According to GGA-PBEsol, Mg$_2$Si$_3$ in Pnnm, No. 58 has a formation energy per atom of 0.2 eV atom⁻¹.
According to HSE, Mo$_6$RuCo in Pm$\bar{3}$, No. 200 has a calculated band gap of 0.0 eV.
At the r2SCAN+D3(BJ) level, Hf$_3$PtSe$_8$ in P$\bar{3}$m1, No. 164 (-0.8% biaxial strain in the (0001) plane) shows a calculated smallest valence-to-conduction band gap at the same k-point of 1.330 eV.
At the PET-OMat-S (machine-learned potential) level, Ag2In2Se3S in Pm (+2% uniaxial strain along [010]) shows an atomic volume of 28 A^3/atom.
At the SevenNet-0 (machine-learned potential) level, ScHfP2 in P4/mmm (remark: without LO-TO splitting) shows a highest-frequency Γ mode without LO–TO splitting of 308 cm^-1.
At the GGA-PBEsol level, CdSnSe$_2$ in P4/mmm, No. 123 (on the lattice of CdHgSe2) shows an average DOS within approximately ±0.2 eV of the Fermi level of 0.200 states/eV per atom and a mean carrier speed at the Fermi energy of 7.523 10⁵ m/s.
At the r2SCAN+SOC level, VPd$_3$ in Pm$\bar{3}$m, No. 221 (+0.75% uniaxial strain along [111]) (remark: not the ground state; doubtful) shows a net spin moment of 0.3 μB per atom.
At the GAM level, HgZn$_8$ in I4/mmm, No. 139 (remark: without LO-TO splitting) shows a highest-frequency Γ mode without LO–TO splitting of 169 cm^-1.